First-principles data

Si–N bond cleavage in the silicon nitride cluster model Si(NHSiH3)2(NH2)-NHSiH3 by HF with HCl in aqueous solution, 3 additional explicit water molecules, 1 M preassociated etchant, associative pathway by r²SCAN-D4/SMD//B3LYP-D4 (remark: this method missed its lab check) → free energy of the pre-reaction complex with respect to the isolated reactants at 25 °C -32.2 kJ/mol, Gibbs energy of activation for TS1 measured from the separated reactants (Si-F formation and H transfer, 25 °C) -10.7 kJ/mol, free-energy difference at 25 °C (first intermediate, an adduct, minus separated reactants) -53.2 kJ/mol, TS2 free energy referenced to the free reactants (H-transfer step, T = 25 °C) -51.5 kJ/mol, ΔG(IM2) relative to isolated reactants (adduct, T = 25 °C) -76.8 kJ/mol, Gibbs free energy of the third intermediate (adduct) relative to the separated reactants at 25 °C -74.6 kJ/mol
tetragonal (P42/nmc) Hf0.5Zr0.5O2 with uncompensated vacancies on 1.56% of the O sites, clamped to the polar phase's (111) plane at 0% biaxial strain, in its own lowest orientation, one quasi-random Hf16Zr16O63 cell by HSE06 on r²SCAN+rVV10 geometries (remark: not checked against measurements) → HOMO energy relative to the polar Pca2_1 film, anion-aligned 0.21 eV, conduction band edge relative to that of the polar Pca21 film, with levels aligned at the anions 0.08 eV
Si3Ge in the P-4m2 structure with 0.521% substitution of Si by P (dopant density 1.9×10²⁰ cm⁻³), ordered alloy, neutral dopants in periodic images, 4 Si neighbours, cell of undoped host at r2SCAN, -42m, no SOC by LAK on r²SCAN geometries (remark: not checked against measurements; another form is close in energy, and other methods may prefer it) → energy of the conduction valley at 0.33 of the way from Γ to Z relative to the band edge in the undoped host 0.156 eV, change on doping in the energy of the conduction valley at 0.33 of the way from Γ to Z relative to the band edge -0.009 eV
monoclinic HfO2(010) between W(110) electrodes with 5.6 more O per nm², W atom (bonded to 1 H at 1.86 Å and 10 W at 2.66 to 3.23 Å; bonded to the added H; 2.1 Å into the electrode from the electrode's outer plane) at interstitial H (3.3 Å into the electrode from the electrode's outer plane) in a stack by PBEsol ΔSCF on r²SCAN geometries (remark: atoms' shifts narrowly missed their lab check; one small model of the interface) → W 4f7/2 core-electron binding energy (CEBE) from the Fermi level, with one-line calibration to experiment 31.25 eV, EB(W 4f) − mean EB(W 4f, defect-free electrode interior) 0.11 eV, W 4f core-level shift in the initial-state approximation, relative to the average for atoms inside the electrode in the absence of the defect 0.12 eV, ΔEB(W 4f), final-state component, with zero at the mean line inside the electrode of the defect-free stack -0.01 eV
amorphous In-Ga-Zn-O (In:Ga:Zn = 2:3:1), Ga atom (with a share of the trapped electrons; neighbours O at 1.88, 1.89, 2.12 and 2.14 Å; nearest metal In at 2.71 Å; 1.95 Å from the defect) at an O vacancy (charge 0; the missing O was bonded to 2 In and 2 Ga; nearest metals In at 1.9 Å, Ga at 1.9 Å, Ga at 2.4 Å, In at 2.4 Å and In at 3.6 Å) by HSE06 ΔSCF on r²SCAN geometries (remark: not checked against measurements; a learned potential made the glass) → Ga 2p chemical shift in binding energy, referenced to the average of all Ga sites in the defect-free film -0.29 eV
Pd(111) slab with a single Nb-for-Pd substitution at 2.3 Å depth by RPBE on rescaled rev-vdW-DF2 geometries (remark: the same calculation in rev-vdW-DF2 missed its lab check on pure metals) → ΔE_sub (Nb from Nb(s), Pd to Pd(s)) -3.01 eV, segregation energy ΔE_seg referenced to a like site 4.5 Å beneath the surface (negative values favour this site) -0.26 eV
Be-doped GaAlAs2 (P-4m2, 3.12% of Al sites substituted, 3.4×10²⁰ cm⁻³), ordered alloy, periodically repeated neutral dopants, lattice constants fixed at the undoped r2SCAN values, no SOC by LAK on r²SCAN geometries (remark: the same calculation in HSE06 missed its lab check) → Burstein–Moss shift of the undoped host at the same hole concentration in the rigid-band approximation 0.153 eV, rigid-band optical mass of the undoped host at the same hole density 0.483 m₀, unscreened plasma energy of the undoped host in the rigid-band approximation at the same hole concentration 0.988 eV
gallium(III) nitride, Li-S pair (LiGa–SN), total spin moment of 1 μB in the 0 charge state and 0 μB in the -1 charge state by HSE06 hybrid DFT (remark: such energies were too low in their lab check) → vertical emission energy for radiative electron capture at charge state 0 1.70 eV, Franck-Condon photoionization energy for hole release from charge 0 1.52 eV
bulk NiCl2 in R-3m, etch reaction NiCl2(s) + 2 NH3(g) → Ni(NH2)2(g) + 2 HCl(g) by rev-vdW-DF2//r²SCAN+rVV10 (remark: only r2SCAN+rVV10 has a lab check's verdict; another spin state is close in energy; its electronic state is in doubt) → overall ΔE per removed atom 3.74 eV
wet-etch reaction in which aqueous HF2⁻ breaks the Si-Si bond of silicon modeled as a Si(SiH3)F2-SiH3 cluster, 4 extra explicit H2O, [etchant] = 1 M, associative pathway by ωB97M-V/SMD//B3LYP-D4 (remark: this method missed its lab check) → free energy of the pre-reaction complex with respect to the isolated reactants at 25 °C 15.2 kJ/mol, free-energy difference at 25 °C (first intermediate, an adduct, minus separated reactants) -1.5 kJ/mol, free energy of the second transition state (Si–F bond formation and hydrogen transfer) with respect to the isolated reactants at 25 °C 26.1 kJ/mol, ΔG(IM2) relative to isolated reactants (adduct, T = 25 °C) 13.4 kJ/mol, free energy of the third TS referenced to infinitely separated reactants (Si–Si breaks) at 25 °C 48.7 kJ/mol, Gibbs free energy of intermediate 3 (bond cleaved, new group on the central atom) relative to the separated reactants at 25 °C 21.3 kJ/mol
amorphous InGaZn4O7 with an amorphous HfO2 overlayer, O atom (bonded to 2 Zn at 1.92 to 1.97 Å and 2 In at 2.13 to 2.35 Å; 5.0 Å from the defect's centre; 2.9 Å into the amorphous InGaZn4O7 from the interface) at an O vacancy (charge 0; 0.6 Å into the amorphous InGaZn4O7 from the interface) in a stack by r²SCAN ΔSCF on HSE06 geometries (remark: atoms' shifts narrowly missed their lab check; one small model of the interface) → ΔEB(O 1s) referenced to the average line position inside the a-InGaZn4O7 layer without the defect -0.48 eV
tetragonal (P42/nmc) phase of Hf0.5Zr0.5O2 doped with Sc on 12.5% of cation sites, with 3.12% of the O sites vacant for charge compensation, coherent with the (001) plane of the polar phase at -2% biaxial strain, in its own most stable orientation, one SQS supercell (Hf14Zr14Sc4O62) by HSE06 on r²SCAN+rVV10 geometries (remark: not checked against measurements; the polar phase is strongly distorted) → HOMO energy relative to the polar Pca2_1 film, anion-aligned -0.13 eV, conduction band edge relative to that of the polar Pca21 film, with levels aligned at the anions 0.26 eV